[MACE-MPA-0 (machine-learned potential)] In2CuSn in #225 (remark: doubtful: the cell is unstable against strain in DFT): single-crystal elastic constant C11 = 39.57 GPa, single-crystal elastic constant C12 = 48.67 GPa, single-crystal elastic constant C44 = -16.47 GPa
[DFT-PBE] LiNiIn4 in #140: net spin moment = 0.00 μB/atom
[WC] Ruddlesden-Popper Sr2MoO4, +2.4% [110] uniaxial strain, lateral dimensions fixed: density of states within about 0.2 eV of the Fermi energy = 0.404 states/eV per atom
[rev-vdW-DF2] HfTe2 in P-3m1: density of states within about 0.2 eV of the Fermi energy = 0.243 states/eV per atom, Fermi velocity averaged over the Fermi surface = 4.206 10⁵ m/s